According to r2SCAN meta-GGA, Li2ZnSi2Te2Se4 (P1) has a crystal density of 4.12 g/cm³, a decomposition energy (negative if stable) of 62 meV/atom and an atomization energy per atom of 3.29 eV atom⁻¹.
According to r2SCAN meta-GGA, an YTh2(11-20) slab (P6/mmm) has a surface formation energy of 1.2 J/m2.